Computed values

* Fe3TlTe3 in P63/m, +2.4% uniaxial strain along [0001], other dimensions held: LDA DOS within ~0.4 eV of EF 0.704 states/eV per atom, spin polarization P close to the Fermi level 38.38 %, largest single-site spin moment (m_max) 2.036 μ_B
* Hg4Sn2S5Te in P3m1, at 1 GPa: GGA-PBE DOS within ~0.4 eV of EF 0.258 states/eV per atom
* Nb3AlC2 in P63/mmc, +1% biaxial strain in the (0001) plane: optB88-vdW DOS within ~0.4 eV of EF 0.326 states/eV per atom
* Mo9PtNiCu in P4mm, +1.6% biaxial strain in the (001) plane: GGA-PBEsol DOS within ~0.4 eV of EF 0.787 states/eV per atom, total energy per atom referenced to zero strain 4.259 meV/atom, average in-plane stress (σxx + σyy)/2 (tensile > 0) 2.603 GPa
* Nb3Te4 in P63/m, -3% uniaxial strain along [1-100], other dimensions held: WC DOS within ~0.4 eV of EF 0.443 states/eV per atom
* palladium diarsenide (PdAs2) in Pa-3: GGA-PBEsol DOS within ~0.4 eV of EF 0.247 states/eV per atom
* Hf2SSe2Te in P3m1, P3m1 order with 20% unlike pairs: PBE+D3(BJ) DOS within ~0.4 eV of EF 0.194 states/eV per atom
* α-niobium hemicarbide in Pnma, -1.6% uniaxial strain along [010]: vdW-DF-cx DOS within ~0.4 eV of EF 0.425 states/eV per atom, total energy per atom referenced to zero strain 4.019 meV/atom, tension-positive uniaxial stress -6.233 GPa
* Al8BC5 in R-3m, +1.6% uniaxial strain along [0001]: vdW-DF-C09 (remark: doubtful) DOS within ~0.4 eV of EF 0.150 states/eV per atom
* BaSr2Nb3O9 in P4/mmm, +2.4% biaxial strain in the (110) plane, other dimensions held: SCAN DOS within ~0.4 eV of EF 0.261 states/eV per atom
* Zr6CN5 in P-3m1: GGA-PBE DOS within ~0.4 eV of EF 0.309 states/eV per atom
* Ni2SSe in P-4m2: r²SCAN DOS within ~0.4 eV of EF 1.018 states/eV per atom
* RuMn3Se8 in R-3: optB88-vdW DOS within ~0.4 eV of EF 0.501 states/eV per atom, spin polarization P close to the Fermi level -85.67 %, largest single-site spin moment (m_max) 1.178 μ_B
* Co4B3 in C2/c, at 7.5 GPa: r²SCAN DOS within ~0.4 eV of EF 0.765 states/eV per atom, spin polarization P close to the Fermi level -52.48 %, largest single-site spin moment (m_max) 0.986 μ_B
* AgCu11Al4 in P-4m2, at 9 GPa: GGA-PBE DOS within ~0.4 eV of EF 0.290 states/eV per atom
* CdMn2Te3 in P3m1, +2% uniaxial strain along [0001]: GGA-PBE DOS within ~0.4 eV of EF 0.289 states/eV per atom, largest single-site spin moment (m_max) 4.092 μ_B, total energy per atom referenced to zero strain 1.494 meV/atom, tension-positive uniaxial stress 0.996 GPa